Computed values

Compound; Space group; Case; Theory; Remark; Result
bare Cu(100); -; Cl atom (bonded to 4 Cu of the surface) of the adsorbed product of the step SiH2Cl2 → SiH2Cl* + Cl*, coverage 0.99 per nm²; RPBE ΔSCF on r2SCAN+rVV10 geometries; "not checked against measurements; the product may have lower forms"; Cl 2p3/2 binding energy shift relative to Cl bonded to Si in gas-phase SiH2Cl2 (work function of the adsorbate-free surface added) -3.26 eV
cubic scandium oxide; Ia-3; zirconium substituting for scandium complexed with a vacancy on the oxygen sublattice, in its lowest form at each charge; DFT-HSE06; "the supercell may bias an open shell's anisotropy; not checked against measurements"; "lowest principal elastic dipole moment at charge 0 (positive sign: defect expands the lattice) 0.7 eV; median of the three elastic dipole tensor eigenvalues for the defect with charge 0 (positive when the crystal tends to expand) 1.9 eV; largest principal value of the elastic dipole tensor in charge state 0 (positive for lattice expansion) 3.8 eV"
(111) surface of iridium with 25% of its fcc hollows occupied by oxygen in a 2×2 superstructure; -; O atom (bonded to N) of intact adsorbed Co(CO)3(NO), coverage 0.98 per nm²; RPBE ΔSCF on r2SCAN+rVV10 geometries; "not checked against measurements; partly dissociated, with a bond stretched by over 18%; at best metastable, as a reacted form is lower"; O 1s binding energy shift relative to O bonded to N in gas-phase Co(CO)3(NO) (work function of the adsorbate-free surface added) -3.54 eV
reaction CoCp2* → Co(cyclo[CCHCHCHCH])(Cp)* + H* on Co/Si-terminated CoSi(100) precovered with 2.6 N(CH3)2 per nm²; -; 1.56 nm² cell; harmonic transition-state theory on RPBE//rev-vdW-DF2; "any barrier to entering the layer is left out; may be too fast, as any rise to the separated fragments isn't counted"; common logarithm of the reaction probability per surface collision from the gas phase at 300 °C, layer blocking not included -15.6
Q³ α-cristobalite SiO2(101) surface (4.9 SiOH nm⁻²); -; "band of the Si-O stretch of O bonded to Hf and Si (mixed with the Hf-O stretch of O bonded to Hf and Si; one mode per cell) at the reacting site before the step O-HfI3* + H2S → O-HfI2(SH)* + HI (earlier: HfI4 binds at O-H and loses I as HI), 1.6 nm² cell"; DFT-PBEsol; not checked against measurements; absolute IR intensity A per cell (E-field perpendicular to the surface) 400 km/mol
layered hexagonal GaN alloyed with Be and Hf (4.17% and 4.17% of the cation sublattice, respectively), flat layers imposed; -; stress-free, one quasi-random Ga44Be2Hf2N48 cell; DFT (LDA); not checked against measurements; "unit-cell edge length a 3.275 Å; cell length c 4.688 Å"
amorphous InGaZnO_x (In/Ga/Zn molar ratio 1/4/1); -; "Ga atom (neighbours O at 1.83, 1.88 and 1.88 Å; H at 1.58 Å; nearest metal Zn at 2.99 Å; 1.58 Å from the defect) at interstitial H (charge -1; as H on metal; nearest metals Ga at 1.6 Å, Ga at 2.1 Å, In at 3.1 Å, Ga at 3.3 Å and Ga at 3.4 Å)"; LAK ΔSCF on r2SCAN geometries; "not checked against measurements; a learned potential made the glass; usually not the lowest form at this charge; includes a lasting rearrangement of the glass; without the cell's charged background, about 0.2 eV higher per unit of positive charge"; Ga 2p core-level binding energy shift relative to the Ga average in the defect-free film 0.19 eV
gas-phase proton-transfer reaction In(CH3)Cl2 + HCl → InCl3 + CH4; -; -; transition-state theory with Eckart tunneling on PBE0-D3(BJ)//ωB97X-D3(BJ); the same calculation in ωB97M-V missed its lab check on rates; "log₁₀[k∞(100 °C)/(cm³ molec⁻¹ s⁻¹)] -19.7; log₁₀[k∞(200 °C)/(cm³ molec⁻¹ s⁻¹)] -18.4; log₁₀[k∞(300 °C)/(cm³ molec⁻¹ s⁻¹)] -17.5; log₁₀[k∞(400 °C)/(cm³ molec⁻¹ s⁻¹)] -16.9"
amorphous In-Ga-O with In:Ga = 1:1; -; O atom (bonded to 3 Ga at 1.84 to 1.98 Å), defect-free, quenched sample 7; HSE06 on r2SCAN geometries; "such values missed their lab check; a learned potential made the glass"; ¹⁷O quadrupolar coupling constant C_Q 4.59 MHz
amorphous In-Ga-Zn oxide (In:Ga:Zn = 3:1:1); -; "Zn atom (bonded to 4 O; 2.51 Å from the defect) at an O vacancy (charge 0; the missing O was bonded to 2 In and 2 Zn; nearest metals In at 1.6 Å, In at 1.8 Å, Zn at 2.3 Å, Zn at 2.5 Å and Zn at 3.2 Å)"; DFT-r2SCAN; "not checked against measurements; a learned potential made the glass; includes a lasting rearrangement of the glass; with the core hole its sign may differ"; "initial-state contribution to the Zn 1s binding energy shift from the average over Zn atoms in the defect-free film 0.29 eV; Zn 1s binding energy shift without final-state effects, relative to the same atom in the absence of the defect 0.52 eV"
amorphous In-Ga-O with In:Ga = 3:1; -; "In atom (bonded to 6 O; 3.10 Å from the defect) at interstitial H (charge +1; as a hydroxyl; nearest metals In at 2.4 Å, In at 2.6 Å, Ga at 2.8 Å, In at 2.8 Å and In at 3.0 Å)"; DFT-r2SCAN; "not checked against measurements; a learned potential made the glass; includes a lasting rearrangement of the glass; without the cell's charged background, about 0.2 eV higher per unit of positive charge; with the core hole its sign may differ"; "initial-state contribution to the In 1s binding energy shift from the average over In atoms in the defect-free film 0.08 eV; In 1s binding energy shift without final-state effects, relative to the same atom in the absence of the defect 0.07 eV"
c-boron nitride; -; vanadium substituting for boron, net spin 0 μB at charge +2 and 1 μB at charge +1; r2SCAN + one-dimensional multiphonon theory with HSE06 coupling; "depends on where the coupling is taken; such values missed their lab check badly, and real capture can be far faster"; σp(T = 300 K) for direct multiphonon capture of a hole at a defect of charge +1 3.1e-24 cm²
gaseous B(vinyl)3; -; name: trivinylborane; binary-encounter-Bethe (BEB) theory on G0W0 levels//ωB97X-D3(BJ); not checked against measurements; "kiz (Maxwellian, Te = 2 eV) 4.6e-16 m³/s; kiz (Maxwellian, Te = 3 eV) 3.8e-15 m³/s; kiz (Maxwellian, Te = 5 eV) 2.5e-14 m³/s; kiz (Maxwellian, Te = 10 eV) 1.3e-13 m³/s"
F absorbed interstitially just under the Al-terminated NiAl(100) surface; -; the most weakly bound atom of an adsorbed layer of 4.5 F atoms/nm² (3 per cell), with the others left on the surface, most stable site 2.15 to 4.3 Å deep; RPBE on rescaled rev-vdW-DF2 geometries; "the same calculation in rev-vdW-DF2 missed its lab check on pure metals; reference state: metastable, as a structure with another adatom moved lies lower"; energy with respect to surface-adsorbed F 4.70 eV
α-gallium nitride; -; molybdenum substituting for gallium, charge +1, spin 1, about C3v symmetry, nucleus: Ga with 4 N at 1.93 to 1.98 Å, 3.24 Å from the atom with the most spin, mean of 6 alike; r2SCAN on HSE06 geometries; "the isotropic part lacks core polarization; in a test radical the isotropic part was over 25% off the all-electron value"; "A_iso(⁶⁹Ga) 50.3 MHz; axial hyperfine coupling constant b of ⁶⁹Ga (with A∥ = a + 2b) 2.58 MHz"
(110) face of rutile TiO2 without adsorbates; -; ligand transfer O* + MoF6 → O-MoF5* + F*, which hands F to a top Ti atom (originally bonded to 5 O), 1.15 nm² cell; transition-state theory on r2SCAN+rVV10; "not checked against measurements; a barrierless path may exist; its electronic state is in doubt; sensitive to the slab's thickness"; "base-10 logarithm of the forward rate constant in s⁻¹ at 150 °C, with the adsorbed state as the initial state 6.7; base-10 logarithm of the forward rate constant in s⁻¹ at 250 °C, with the adsorbed state as the initial state 7.7; base-10 logarithm of the forward rate constant in s⁻¹ at 350 °C, with the adsorbed state as the initial state 8.3"